* triclinic K<sub>3</sub>Os(SO<sub>2</sub>)(CN)<sub>4</sub>·H<sub>2</sub>O (space group P-1), (001) surface plane, terminated by H (out of NH), with H, O, 2 K, 2 N, O, 2 C, N (out of NH) and S beneath, from the bulk band edges: r2SCAN+rVV10 ionization potential (IP) 4.92 eV